With AM05, we obtain for In2Al3Ga3As8 in C2 (remark: doubtful: it includes the strain energy of another functional's geometry) an energy of mixing from InGa3As4 and InAl3As4 in the Amm2 structure of 2.573 meV/atom.